rev-vdW-DF2//r²SCAN+rVV10 predicts that the reaction O(surface) + 1/2 S2(g) → S(surface) + 1/2 O2(g) on initially bare α-Al2O3(1-102), after replacing 0.8 O per nm² by S (1.22 nm² cell) (remark: not checked against measurements) has a ΔE_r averaged over coverage from 0 to this value of 2.27 eV.